DFT results

## H<sub>2</sub>GaCl<sub>5</sub> (#1)
r2SCAN+D3(BJ) results
mean electron effective mass: 0.86 electron masses

## La2AuCuGe2 (P-6m2)
HSE06 results
density of states within about 0.2 eV of the Fermi level: 0.256 states/eV per atom
shear modulus (Hill average): 49.94 GPa
Young's modulus (Hill average): 124.8 GPa
elastic constant C11: 175.5 GPa
elastic constant C12: 59.53 GPa
elastic constant C13: 48.28 GPa

## MgCN<sub>2</sub> (#166), -2% biaxial strain in the (0001) plane
GW (G0W0@PBEsol) results
computed smallest direct gap: 6.751 eV

## Mn3RhAs (P-4m2)
PBEsol results
density of states within about 0.4 eV of the Fermi level: 0.894 states/eV per atom
highest zone-centre vibration of the computed cell: 303.1 cm⁻¹
largest spin moment on one atom: 2.859 μB

## cesium tin gallium chloride CsSnGaCl<sub>6</sub> (#149)
r2SCAN results
lowest optical phonon at the zone centre (negative if imaginary): -49.74 cm⁻¹
mean electronic relative permittivity: 2.847
long-wavelength refractive index (mean over directions): 1.687
birefringence (extraordinary less ordinary index): -0.185

## indium gallium boride In<sub>2</sub>GaB<sub>6</sub> (#166)
SG4 results
lowest optical phonon at the zone centre (negative if imaginary): 33.86 cm⁻¹

## Pd2AgZn (Fm-3m), at 16 GPa
SCAN+rVV10 results
density of states within about 0.2 eV of the Fermi level: 0.158 states/eV per atom
mean Fermi velocity: 10.89 10⁵ m/s

## lanthanum tantalum germanide LaTaGe (#129)
PBEsol results
bulk modulus: 81 GPa

## B<sub>2</sub>PSb (#160), +0.5% uniaxial strain along [0001]
r2SCAN results
lowest optical phonon at the zone centre (negative if imaginary): 86.40 cm⁻¹
mean lattice thermal conductivity at 300 K: 109.0 W/(m K)
lattice thermal conductivity across the c axis at 300 K: 141.2 W/(m K)
mean lattice thermal conductivity at 300 K with a single isotope of each element: 129.6 W/(m K)

## ZrCu5 (P6/mmm)
HSE06 results
formation energy: -0.01 eV per atom

## lead zinc sulfide Pb<sub>4</sub>ZnS<sub>5</sub> (#79)
LDA results
computed band gap: 0.87 eV

## Ga4AlBN2As4 (Cm)
HSEsol results
density of states within about 0.4 eV of the Fermi level: 0.046 states/eV per atom
energy of mixing from Ga2AlNAs2 and Ga2BNAs2 in the P3m1 structure: 20.62 meV/atom